DFT results

Q: What does r2SCAN give for LiVMoO6 in Cm?
A: The density is 3.96 g/cm³, the energy above competing phases is 11 meV/atom and the cohesive energy is 5.53 eV/atom.

Task: estimate the r2SCAN result for a (0 0 1) slab of monoclinic TiSi2O6 in C2.
Answer: ionization potential 8.51 eV

Task: estimate the r2SCAN result for the (013) surface of ZrZnGe in Pnma.
Answer: work function 4.13 eV

Q: What does r2SCAN give for hexagonal CaMg5N4 in P63/mmc?
A: The volume is 13.7 Å³ per atom.

Q: What does r2SCAN give for tetragonal Nb3Ga in P4/mmm?
A: The shear modulus is 47 GPa and the Young's modulus is 130 GPa.

Q: What does r2SCAN give for the (102) surface of W2AlSi3 in P4mm?
A: The surface energy is 2.41 J/m².

Q: What does r2SCAN give for orthorhombic ScNiAl2 in Cmcm (elements: metals)?
A: The energy of the cheapest swap of two unlike atoms is 1.80 eV.

Task: estimate the HSE06 result for Li3Cu3Zn2Al6SeS13 in P2.
Answer: computed least direct gap 3.08 eV, computed band gap with spin-orbit coupling 3.07 eV, density 3.05 g/cm³ and energy above competing phases 42 meV/atom